Calculated properties

L12 TiCo3 in Pm-3m, -3% biaxial (110) strain at constant perpendicular cell length
functional: DFT (PBEsol)
remark: doubtful
magnetic moment per atom: 0.0 μB per atom

Nb3W3Co6Ag in Cm, under +2.25% shear between [010] and [001]
functional: PET-MAD-S 1.6 (machine-learned potential)
strain-induced change in total energy: 1.847 meV per atom
shear stress τ: 1.913 GPa

Nb2ZrPdSi4 in Pm
functional: PET-OMat-S (machine-learned potential)
remark: without LO-TO splitting
highest Γ-point phonon frequency: 420 cm-1

ordered Sn0.5Si0.5O2 in C2, at 12 GPa
functional: DFT (PBE)
cell volume per atom: 12 Å³/atom